Compound	Symmetry	Theory	Remark	ΔH_mix relative to InGaN2 (Pmn21) and ScGaN2 (Pmn21) [meV per atom]
ordered Sc0.25In0.25Ga0.5N	Pm, monoclinic	PBE	doubtful: it includes the strain energy of another functional's geometry	7.701